Computed values

Calculations on HF-induced Ge-Ge bond breaking in Ge(GeH3)(OH)F-GeH3 (a germanium cluster model) in water (extra explicit waters: 3, etchant: 1 M, mechanism: associative) with LC-ωPBE-D3(BJ)/SMD//B3LYP-D4 (remark: this method missed its lab check; in ωB97M-V/SMD it lies below a neighboring minimum, so is no barrier from that side) yield a Gibbs energy of the first transition state relative to the separated reactants (Ge-F forms and H transfer, 25 °C) of 30.4 kJ/mol and a Gibbs energy of the third transition state relative to the separated reactants (H transfer, 25 °C) of 137.1 kJ/mol.